DFT results

| formula | space group | system | theory | remark | result | measured |
|---|---|---|---|---|---|---|
| (0001)-oriented rhombohedral Ir4Co surface | R-3m, no. 166 | 10.8 Å film | DFT-PBEsol | - | electronic density of states near the Fermi level (within about 0.2 eV) 1.247 states/eV per atom; spin polarization ratio near the Fermi energy -10.78 %; maximum atom-resolved spin moment 1.496 μ_B | - |
| (010)-oriented monoclinic Sc6GeTe5 surface | C2/m, no. 12 | 12.2 Å film | DFT-PBEsol | - | electronic density of states near the Fermi level (within about 0.2 eV) 0.728 states/eV per atom | - |
| Ta4Ga2N | Pbam | (100) surface, 10.8 Å film | rev-vdW-DF2 | - | electronic density of states near the Fermi level (within about 0.2 eV) 0.631 states/eV per atom | - |
| Y3C2 | R-3m | - | DFT-HSE06 | - | electronic density of states near the Fermi level (within about 0.2 eV) 0.208 states/eV per atom | - |
| LaGeI | P-3m1 | sheet, 2 layers | HSEsol+SOC | doubtful | electronic density of states near the Fermi level (within about 0.2 eV) 0.260 states/eV per atom | - |
| NbRhPt3 | - | (001) slab, about 8 Å thick ({110} on the underlying tetragonal axes), with Ta for the outermost Nb | DFT-HSE06 | - | electronic density of states near the Fermi level (within about 0.2 eV) 0.504 states/eV per atom | - |
| VMoSi | P-62m | (10-10) surface, 17.2 Å film | DFT-HSE06 | - | electronic density of states near the Fermi level (within about 0.2 eV) 0.401 states/eV per atom | - |
| tetragonal CePd2Si2 | I4/mmm, no. 139 | - | N12 | - | electronic density of states near the Fermi level (within about 0.2 eV) 1.462 states/eV per atom; spin polarization ratio near the Fermi energy 51.19 %; maximum atom-resolved spin moment 0.644 μ_B | ordered moment = 0.7 μB (for Ce) |
| Be2Hf | P6/mmm | (11-20) surface, 9.4 Å film | DFT (LDA) | - | electronic density of states near the Fermi level (within about 0.2 eV) 0.960 states/eV per atom | - |
| monoclinic HfZr2Se3Te3 | Cm, no. 8 | nanosheet, 1 layer | optB86b-vdW | - | electronic density of states near the Fermi level (within about 0.2 eV) 0.221 states/eV per atom | - |
| tetragonal Ti4RuAg | P4/mmm, no. 123 | - | DFT-PBEsol | - | electronic density of states near the Fermi level (within about 0.2 eV) 0.593 states/eV per atom; isotropic shear modulus μ (Hill approximation) 74.22 GPa; E_Hill 190.5 GPa; elastic stiffness c11 281.2 GPa; elastic stiffness c12 77.24 GPa; elastic stiffness c13 107.4 GPa | - |
| monoclinic WP2 | - | - | DFT-r2SCAN | - | electronic density of states near the Fermi level (within about 0.2 eV) 0.269 states/eV per atom | - |
| (10-11)-oriented trigonal PtAg surface | P-3m1, no. 164 | 9.3 Å film | N12 | - | electronic density of states near the Fermi level (within about 0.2 eV) 0.839 states/eV per atom | - |
| (11-20)-oriented trigonal Zr2TaSiC4 surface | P3m1, no. 156 | 8.5 Å film | BEEF-vdW | - | electronic density of states near the Fermi level (within about 0.2 eV) 0.298 states/eV per atom | - |
| NbPd8 | I4/mmm | (100) surface, 8.2 Å film | DFT-PBEsol | - | electronic density of states near the Fermi level (within about 0.2 eV) 1.103 states/eV per atom | - |
| (10-10)-oriented hexagonal Y3NiGa3Si2 surface | P-62m, no. 189 | 5.9 Å film | HSEsol | - | electronic density of states near the Fermi level (within about 0.2 eV) 0.236 states/eV per atom | - |
| Zr2Zn3 | P4/mbm | (100) surface, 12.9 Å film | DFT-HSE06 | - | electronic density of states near the Fermi level (within about 0.2 eV) 0.354 states/eV per atom | - |
| (100)-oriented tetragonal MgInAl surface | P4/nmm, no. 129 | 9.3 Å film | DFT-r2SCAN | doubtful | electronic density of states near the Fermi level (within about 0.2 eV) 0.404 states/eV per atom | - |
| (110)-oriented tetragonal TiPtAu surface | I4mm, no. 107 | 11.8 Å film | r2SCAN+SOC | - | electronic density of states near the Fermi level (within about 0.2 eV) 0.516 states/eV per atom | - |
| orthorhombic ScTa2Ru | Immm, no. 71 | - | HISS | - | electronic density of states near the Fermi level (within about 0.2 eV) 0.579 states/eV per atom; average Fermi velocity 4.545 10⁵ m/s | - |
| tetragonal BaMnFeP2 | I-4m2, no. 119 | - | BEEF-vdW | doubtful | electronic density of states near the Fermi level (within about 0.2 eV) 0.625 states/eV per atom; spin polarization ratio near the Fermi energy 48.80 %; maximum atom-resolved spin moment 2.935 μ_B | - |
| SrCuO2 | - | (100) slab, about 9 Å thick, with Co for the outermost Cu | optB88-vdW | - | electronic density of states near the Fermi level (within about 0.2 eV) 0.524 states/eV per atom; maximum atom-resolved spin moment 1.504 μ_B | - |
| MgIn2 | P-62m | (10-10) surface, 14.5 Å film | SG4 | doubtful | electronic density of states near the Fermi level (within about 0.2 eV) 0.520 states/eV per atom | - |
| RhPd | - | (0001) film, about 9 Å thick ({0001} on the underlying hexagonal axes), with Au for the outermost Pd | PBEsol+SOC | - | electronic density of states near the Fermi level (within about 0.2 eV) 1.184 states/eV per atom | - |